Simulation summary

According to r2SCAN meta-GGA, HfRhCuZn (space group I-4m2) has a mean interband ε2 from 800 to 2500 nm of 37.
According to r2SCAN meta-GGA, NiIr (space group C2/m) has a mean interband ε2 from 800 to 2500 nm of 94.
According to r2SCAN meta-GGA, MgSi (space group P21/m) has a mean interband ε2 from 800 to 2500 nm of 17.
At the r2SCAN meta-GGA level, Sr4Pd3Ge (space group #25) shows a mean interband ε2 from 800 to 2500 nm of 21.
According to r2SCAN meta-GGA, MgNiAu6 (space group #123) has a mean interband ε2 from 800 to 2500 nm of 39.
According to r2SCAN meta-GGA, La2PdSi3 (space group Fmmm) has a mean interband ε2 from 800 to 2500 nm of 20.
At the r2SCAN meta-GGA level, ErAlGe (space group #63) shows a mean interband ε2 from 800 to 2500 nm of 24.
At the r2SCAN meta-GGA level, BaRh2Sn (space group #59) shows a mean interband ε2 from 800 to 2500 nm of 25.
At the r2SCAN meta-GGA level, Ta3Ga (space group I-4) shows a mean interband ε2 from 800 to 2500 nm of 44.
At the r2SCAN meta-GGA level, La2W2Si2C (space group #12) shows a mean interband ε2 from 800 to 2500 nm of 26.
At the r²SCAN+rVV10 level, Ba8Cu3In4N5 (space group #71) shows a mean interband ε2 from 800 to 2500 nm of 7.6.
According to r2SCAN meta-GGA, Y2Au3Si2 (space group C2/m) has a mean interband ε2 from 800 to 2500 nm of 22.